DFT results

vdW-DF-C09 run on monoclinic Mg₃Y₂Co₂ in C2/m finished: calculated band gap = 0.00 eV
N12-SX run on triclinic Mg₄TeSeS₁₀ in P-1 finished: calculated band gap = 0.00 eV